DFT results

HO2⁻ oxidation of the germanium–hydrogen bond of Ge(GeH3)2F-H, a cluster representing germanium, in aqueous medium, stepwise oxidation mechanism, 3 additional explicit waters, etchant concentration 1 mol/L | LC-ωPBE-D3(BJ)/SMD//B3LYP-D4 (remark: this method missed its lab check; ωB97M-V's barriers for Ge and SiGe are far above those from measured etch rates) | Gibbs free energy barrier at 25 °C (largest rise from the reactants or any preceding minimum): 142.2 kJ/mol | log10 of the per-bond transition state theory rate in s⁻¹ at 25 °C in 1 M etchant: -12.1
aqueous cleavage of the Si-Si bond of SiH2(OH)-SiH2CH3 (a cluster model of carbon-doped silicon) by HF, 3 extra explicit H2O, [etchant] = 1 M, associative pathway | PBE0-D3(BJ)/SMD//B3LYP-D4 (remark: this method missed its lab check) | Gibbs free energy barrier at 25 °C (largest rise from the reactants or any preceding minimum): 102.9 kJ/mol | log10 of the per-bond transition state theory rate in s⁻¹ at 25 °C in 1 M etchant: -5.2
the aqueous cleavage of the Si-N bond of Si(NHSiH3)2F-NHSiH3 (a cluster model of silicon nitride) by water (helped by HF), 3 further explicit waters, etchant at 1 mol/L, associative path | r2SCAN-D4/SMD//B3LYP-D4 (remark: this method missed its lab check; ωB97M-V's Si-N barriers are far below those from measured etch rates) | effective activation Gibbs energy at 25 °C (maximum rise above the lowest preceding minimum, reactants and off-path minima included): 54.9 kJ/mol | log10 of the per-bond transition state theory rate in s⁻¹ at 25 °C in 1 M etchant: 3.2
aqueous-phase, H2PO4⁻-mediated Si–N hydrolysis of the SiN_x cluster model Si(OH)3-NH2, 3 extra explicit H2O, [etchant] = 1 M, associative pathway | PBE0-D3(BJ)/SMD//B3LYP-D4 (remark: this method missed its lab check; ωB97M-V's Si-N barriers are far below those from measured etch rates) | Gibbs free energy barrier at 25 °C (largest rise from the reactants or any preceding minimum): 16.7 kJ/mol | log10 of the per-bond transition state theory rate in s⁻¹ at 25 °C in 1 M etchant: 9.9
Si–N bond cleavage by aqueous HF2⁻ in the silicon nitride cluster model Si(NH2)3-NHSiH3, 3 extra explicit H2O, [etchant] = 1 M, associative alternative to the lowest pathway found | PBE0-D3(BJ)/SMD//B3LYP-D4 (remark: this method missed its lab check; ωB97M-V's Si-N barriers are far below those from measured etch rates) | Gibbs free energy barrier at 25 °C (largest rise from the reactants or any preceding minimum): 67.6 kJ/mol
Si–N bond-breaking step in wet etching of silicon nitride by aqueous F⁻ (Si(OH)-NH at one corner of a Si4(NH)6 cage cluster, H at the others), 3 extra explicit H2O, [etchant] = 1 M, associative pathway | ωB97M-V/SMD//B3LYP-D4 (remark: this method missed its lab check; ωB97M-V's Si-N barriers are far below those from measured etch rates) | Gibbs free energy barrier at 25 °C (largest rise from the reactants or any preceding minimum): 51.8 kJ/mol | log10 of the per-bond transition state theory rate in s⁻¹ at 25 °C in 1 M etchant: 3.7 | base-10 logarithm of the second-order rate constant per bond in L/(mol·s) from the Eyring equation at 25 °C and infinite dilution: 3.7
breaking of the Ga-Sb bond in a cluster model of GaSb, Ga(OH)2(H2O)-SbH2, on reaction with HF in the aqueous phase, 3 further explicit waters, etchant at 1 mol/L, a second alternative to the lowest path found, a path on which the metal first binds the new group | PBE0-D3(BJ)/SMD//B3LYP-D4 (remark: this method missed its lab check; the metal has fewer neighbors than in many solids, so may react far more easily than its film; the metal may hold too few waters; ωB97M-V's barriers on metals are below measured ones) | Gibbs free energy barrier at 25 °C (largest rise from the reactants or any preceding minimum): 131.2 kJ/mol
the aqueous cleavage of the Ga-O bond of Ga(OH)2(H2O)-OGa(OH)2(H2O) (a cluster model of Ga2O3) by HO2⁻ (keeping its O-O bond), 3 further explicit waters, etchant at 1 mol/L, an alternative to the lowest path found, a path on which the metal first binds the new group | PBE0-D3(BJ)/SMD//B3LYP-D4 (remark: this method missed its lab check; the metal has fewer neighbors than in many solids, so may react far more easily than its film; the metal may hold too few waters; ωB97M-V's barriers on metals are below measured ones; forms with a further bridge, which can be much lower, were left out) | Gibbs free energy barrier at 25 °C (largest rise from the reactants or any preceding minimum): 48.9 kJ/mol
aqueous-phase oxidation by peroxyacetic acid of the Si-Si bond in silicon modeled as a SiH2(OH)-SiH(SiH3)2 cluster, stepwise oxidation mechanism, 3 additional explicit waters, etchant concentration 1 mol/L | LC-ωPBE-D3(BJ)/SMD//B3LYP-D4 (remark: this method missed its lab check) | Gibbs free energy barrier at 25 °C (largest rise from the reactants or any preceding minimum): 99.8 kJ/mol | log10 of the per-bond transition state theory rate in s⁻¹ at 25 °C in 1 M etchant: -4.7
the aqueous cleavage of the Si-Br bond of SiH3-Br by water (helped by HF), 3 further explicit waters, etchant at 1 mol/L, an alternative to the lowest path found, associative path | LC-ωPBE-D3(BJ)/SMD//B3LYP-D4 (remark: this method missed its lab check) | Gibbs free energy barrier at 25 °C (largest rise from the reactants or any preceding minimum): 35.5 kJ/mol
the aqueous cleavage of the Si-O bond of SiF3-OSi(OH)F2 (a cluster model of SiO2) by acid hydrolysis with H3O⁺, 3 further explicit waters, etchant at 1 mol/L, an alternative to the lowest path found, associative path | ωB97M-V/C-PCM//B3LYP-D4 (remark: this method missed its lab check; probably too high, as the hydronium must stay beside the bond) | Gibbs free energy barrier at 25 °C (largest rise from the reactants or any preceding minimum): 105.8 kJ/mol
breaking of the Ge-Si bond in a cluster model of SiGe, GeF3-SiH3, on reaction with HF in the aqueous phase, 3 extra explicit H2O, [etchant] = 1 M, associative alternative to the lowest pathway found | ωB97M-V/C-PCM//B3LYP-D4 (remark: this method missed its lab check; ωB97M-V's barriers for Ge and SiGe are far above those from measured etch rates) | Gibbs free energy barrier at 25 °C (largest rise from the reactants or any preceding minimum): 193.9 kJ/mol
Ge-S bond-breaking step in wet etching of GeS2 (modeled by the GeH2(OH)-SGeH3 cluster) by liquid water, in neat water with 3 additional explicit waters, associative route | ωB97M-V/C-PCM//B3LYP-D4 (remark: this method missed its lab check; rough, as its top isn't a saddle) | Gibbs free energy barrier at 25 °C (largest rise from the reactants or any preceding minimum): 98.8 kJ/mol | lg(k/s⁻¹) per bond from Eyring theory in pure H2O at 25 °C: -4.5
aqueous cleavage of the Si-Si bond of Si(OSiH3)(SiH3)(OH)-SiH3 (a cluster model of silicon with oxygen) by HF2⁻, 3 extra explicit H2O, [etchant] = 1 M, associative pathway | r2SCAN-D4/SMD//B3LYP-D4 (remark: this method missed its lab check) | Gibbs free energy barrier at 25 °C (largest rise from the reactants or any preceding minimum): 48.4 kJ/mol | log10 of the per-bond transition state theory rate in s⁻¹ at 25 °C in 1 M etchant: 4.3
aqueous-phase scission of the germanium–silicon bond in Ge(SiH3)(OH)2-SiH3 (a molecular model for SiGe) by the F⁻ ion, microsolvated by 6 additional H2O, c(etchant) = 1 mol/L, direct path without an adduct | LC-ωPBE-D3(BJ)/SMD//B3LYP-D4 (remark: this method missed its lab check; ωB97M-V's barriers for Ge and SiGe are far above those from measured etch rates) | Gibbs free energy barrier at 25 °C (largest rise from the reactants or any preceding minimum): 138.2 kJ/mol | log10 of the per-bond transition state theory rate in s⁻¹ at 25 °C in 1 M etchant: -11.4
cleavage of the Ge–H bond in the Ge(SiH3)2F–H cluster model of SiGe by HF2⁻ in aqueous solution, 3 extra explicit H2O, [etchant] = 1 M, associative alternative to the lowest pathway found | r2SCAN-D4/SMD//B3LYP-D4 (remark: this method missed its lab check; rough, as a constrained structure stands in for a saddle; ωB97M-V's barriers for Ge and SiGe are far above those from measured etch rates) | Gibbs free energy barrier at 25 °C (largest rise from the reactants or any preceding minimum): 101.8 kJ/mol
aqueous cleavage of the Ge-O bond of Ge(OH)3-OSiH3 (a cluster model of SiGe's oxide) by two HF, 3 extra explicit H2O, [preassociated etchant] = 1 M, associative mechanism | PBE0-D3(BJ)/SMD//B3LYP-D4 (remark: this method missed its lab check) | Gibbs free energy barrier at 25 °C (largest rise from the reactants or any preceding minimum): 54.5 kJ/mol | log10 of the reaction rate per bond in 1/s from the Eyring equation at 25 °C with the preassociated etchant complex at 1 M: 3.2
Ga-O bond breaking by H2O2(aq), without O-O scission, in Ga2O3 modeled as a GaF2(H2O)-OGa(OH)2(H2O) cluster, 3 additional explicit water molecules, 1 M etchant, pathway in which the metal first binds the incoming group | ωB97M-V/SMD//B3LYP-D4 (remark: this method missed its lab check; the metal has fewer neighbors than in many solids, so may react far more easily than its film; the metal may hold too few waters; ωB97M-V's barriers on metals are below measured ones; forms with a further bridge, which can be much lower, were left out) | Gibbs free energy barrier at 25 °C (largest rise from the reactants or any preceding minimum): 48.7 kJ/mol | log10 of the per-bond transition state theory rate in s⁻¹ at 25 °C in 1 M etchant: 4.3
the aqueous cleavage of the Si-N bond of Si(NHSiH3)2F-NHSiH3 (a cluster model of silicon nitride) by HF with H3PO4, 3 further explicit waters, etchant at 1 mol/L, its parts already together, associative path | PBE0-D3(BJ)/SMD//B3LYP-D4 (remark: this method missed its lab check; ωB97M-V's Si-N barriers are far below those from measured etch rates) | effective activation Gibbs energy at 25 °C (maximum rise above the lowest preceding minimum, reactants and off-path minima included): 70.6 kJ/mol | log10 of the reaction rate per bond in 1/s from the Eyring equation at 25 °C with the preassociated etchant complex at 1 M: 0.4
Si-N bond scission by aqueous HF in Si(NH2)2(OH)-N(SiH3)2 (a model cluster for Si3N4), 3 extra explicit H2O, [etchant] = 1 M, associative alternative to the lowest pathway found | LC-ωPBE-D3(BJ)/SMD//B3LYP-D4 (remark: this method missed its lab check; ωB97M-V's Si-N barriers are far below those from measured etch rates) | Gibbs free energy barrier at 25 °C (largest rise from the reactants or any preceding minimum): 87.6 kJ/mol
the aqueous cleavage of the Si-C bond of SiF3-CH3 (a cluster model of a low-k organosilicate) by OH⁻, 3 further explicit waters, etchant at 1 mol/L, associative path | PBE0-D3(BJ)/SMD//B3LYP-D4 (remark: this method missed its lab check) | Gibbs free energy barrier at 25 °C (largest rise from the reactants or any preceding minimum): 135.2 kJ/mol | log10 of the per-bond transition state theory rate in s⁻¹ at 25 °C in 1 M etchant: -10.9
aqueous Si-O scission with HF2⁻ as the etching species (Si(OH)F2-OSiH3 cluster for SiO2), 3 extra explicit H2O, [etchant] = 1 M, associative alternative to the lowest pathway found | ωB97M-V/C-PCM//B3LYP-D4 (remark: this method missed its lab check) | Gibbs free energy barrier at 25 °C (largest rise from the reactants or any preceding minimum): 40.9 kJ/mol
the aqueous cleavage of the Si-H bond of SiF3-H by F⁻, 3 further explicit waters, etchant at 1 mol/L, an alternative to the lowest path found, associative path | DLPNO-CCSD(T)/CBS//B3LYP-D4 plus ωB97M-V/SMD solvation (remark: this method missed its lab check; rough, as a constrained structure stands in for a saddle) | Gibbs free energy barrier at 25 °C (largest rise from the reactants or any preceding minimum): 91.9 kJ/mol
the aqueous cleavage of the Si-O bond of Si(CH3)-O at a corner of the cage Si4O6, whose other corners bear H (a cluster model of a low-k organosilicate) by acid hydrolysis with H3O⁺, 3 further explicit waters, etchant at 1 mol/L, an alternative to the lowest path found, associative path | LC-ωPBE-D3(BJ)/SMD//B3LYP-D4 (remark: this method missed its lab check; probably too high, as the hydronium must stay beside the bond) | Gibbs free energy barrier at 25 °C (largest rise from the reactants or any preceding minimum): 86.1 kJ/mol
B-O bond breaking by acid hydrolysis (H3O⁺, aqueous) in the B(OH)2-OB(OH)2 cluster model of B2O3, 3 extra explicit H2O, [etchant] = 1 M, associative alternative to the lowest pathway found | ωB97M-V/C-PCM//B3LYP-D4 (remark: this method missed its lab check; probably too high, as the hydronium must stay beside the bond) | Gibbs free energy barrier at 25 °C (largest rise from the reactants or any preceding minimum): 78.1 kJ/mol
Ge–Si bond oxidation in Ge(SiH3)(OH)2-SiH3 (SiGe cluster model) by aqueous H2O2, stepwise oxidation mechanism, 4 additional explicit waters, etchant concentration 1 mol/L | r2SCAN-D4/SMD//B3LYP-D4 (remark: this method missed its lab check; ωB97M-V's barriers for Ge and SiGe are far above those from measured etch rates) | Gibbs free energy barrier at 25 °C (largest rise from the reactants or any preceding minimum): 61.6 kJ/mol | log10 of the per-bond transition state theory rate in s⁻¹ at 25 °C in 1 M etchant: 2.0
Si–N bond cleavage by aqueous OH⁻ in the silicon nitride cluster model Si(NHSiH3)(OH)2-NHSiH3, 3 extra explicit H2O, [etchant] = 1 M, associative pathway | PBE0-D3(BJ)/SMD//B3LYP-D4 (remark: this method missed its lab check; ωB97M-V's Si-N barriers are far below those from measured etch rates) | Gibbs free energy barrier at 25 °C (largest rise from the reactants or any preceding minimum): 70.2 kJ/mol | log10 of the per-bond transition state theory rate in s⁻¹ at 25 °C in 1 M etchant: 0.5
attack of H2PO4⁻(aq) that breaks the Al–O bond of Al(OH)2(H2O)-OSi(OH)3 (a cluster representing aluminum silicate), 3 additional explicit water molecules, 1 M etchant, pathway in which the metal first binds the incoming group | r2SCAN-D4/SMD//B3LYP-D4 (remark: this method missed its lab check; the metal has fewer neighbors than in many solids, so may react far more easily than its film; the metal may hold too few waters; ωB97M-V's barriers on metals are below measured ones; forms with a further bridge, which can be much lower, were left out) | Gibbs free energy barrier at 25 °C (largest rise from the reactants or any preceding minimum): 44.0 kJ/mol | log10 of the per-bond transition state theory rate in s⁻¹ at 25 °C in 1 M etchant: 5.1
the aqueous cleavage of the Si-N bond of Si(NHSiH3)3-NH2 (a cluster model of silicon nitride) by HF2⁻, 3 further explicit waters, etchant at 1 mol/L, associative path | PBE0-D3(BJ)/SMD//B3LYP-D4 (remark: this method missed its lab check; ωB97M-V's Si-N barriers are far below those from measured etch rates) | Gibbs free energy barrier at 25 °C (largest rise from the reactants or any preceding minimum): 42.8 kJ/mol | log10 of the per-bond transition state theory rate in s⁻¹ at 25 °C in 1 M etchant: 5.3
the aqueous cleavage of the B-O bond of [B(OH)3-OSiH3]⁻ (a cluster model of borosilicate glass) by HF2⁻, 3 further explicit waters, etchant at 1 mol/L, dissociative path | PBE0-D3(BJ)/SMD//B3LYP-D4 (remark: this method missed its lab check; continuum solvation is poor at so high a charge) | Gibbs free energy barrier at 25 °C (largest rise from the reactants or any preceding minimum): 41.2 kJ/mol | log10 of the per-bond transition state theory rate in s⁻¹ at 25 °C in 1 M etchant: 5.6
acid hydrolysis reaction [B(OH)F2–F]⁻(aq) + H3O⁺(aq) (B–F cleavage), 1 M etchant, +3 explicit H2O, dissociative route | PBE0-D3(BJ)/SMD//B3LYP-D4 (remark: this method missed its lab check; rough, as its top isn't a saddle) | Gibbs free energy barrier at 25 °C (largest rise from the reactants or any preceding minimum): 70.2 kJ/mol | log10 of the per-bond transition state theory rate in s⁻¹ at 25 °C in 1 M etchant: 0.5
rupture of the SiF-Si backbond by HF2⁻ in an aqueous medium at a dimer of Si(100) modeled as a Si9 cage with H termination, 3 extra explicit H2O, [etchant] = 1 M, associative pathway | r2SCAN-D4/SMD//B3LYP-D4 (remark: this method missed its lab check; rough, as its top isn't a saddle; B3LYP-D4 and ωB97M-V disagree, so the saddle may be misplaced) | Gibbs free energy barrier at 25 °C (largest rise from the reactants or any preceding minimum): 70.0 kJ/mol | log10 of the per-bond transition state theory rate in s⁻¹ at 25 °C in 1 M etchant: 0.5